First-principles data

[RPBE on r2SCAN geometries] hexagonal tantalum diboride in P6/mmm, substitutional Si impurity at the Ta site (Si_Ta) (remark: not checked against measurements): dissolution energy of Si with elemental bulk Si and Ta as reference states = 4.04 eV